DFT results

Fe<sub>2</sub>GeSi [P4/mmm, tetragonal] / LDA / density of states within about 0.2 eV of the Fermi energy: 0.327 states/eV per atom
Fe<sub>4</sub>Pd<sub>4</sub>Ni(001) surface [I4/mmm, tetragonal], film 5.4 angstroms in thickness / r2SCAN / density of states within about 0.2 eV of the Fermi energy: 0.936 states/eV per atom / spin polarisation near the Fermi level: -70.64 % / largest atomic spin magnetic moment: 3.265 μB
FeRhCu<sub>2</sub>(100) surface [I-4m2, tetragonal], film 3.7 angstroms in thickness / PBEsol / density of states within about 0.2 eV of the Fermi energy: 0.437 states/eV per atom / largest atomic spin magnetic moment: 2.364 μB
Y<sub>2</sub>ZrRh<sub>3</sub> [P-3m1, trigonal] / MS-B86bl / density of states within about 0.2 eV of the Fermi energy: 0.633 states/eV per atom